First-principles data

Calculations on KYSn2O6 in P4/mmm with HSE06@PBE yield a calculated band gap of 3.21 eV.

Calculations on Ti4Nb4Si5Ge3 in Pm (+0.75% uniaxial deformation along [100]) with PET-OMat-S (machine-learned potential) yield a volume of 16.0 Å³/atom.